First-principles data

## ordered In0.4Ga0.4Al0.2P (R3m, No. 160)
GGA-PBEsol results
remark: doubtful
static dielectric constant ε0: 13.1

## AlIn3N6Sc2 (Cm, No. 8)
GGA-PBEsol results
remark: doubtful
static dielectric constant ε0: 12.1

## H4MgCdO4 (C2/m)
PBE+D3(BJ) results
static dielectric constant ε0: 8.8

## ordered MgSn0.5Ge0.5N2 (Pc, No. 7)
r²SCAN results
static dielectric constant ε0: 9.2

## ordered LiAl0.75Ga0.25C (P-43m, No. 215)
GGA-PBEsol results
remark: doubtful
static dielectric constant ε0: 13.2

## B3 magnesium selenide
GGA-PBE results
static dielectric constant ε0: 7.3

## N2OTi2 (Cmc21, No. 36)
GGA-PBEsol results
static dielectric constant ε0: 11.7

## cadmium selenogallate (P-42m, No. 111)
GGA-PBEsol results
remark: doubtful
static dielectric constant ε0: 11.3
measured: CdGa2Se4 (I-4): static permittivity = 8.2 (along c)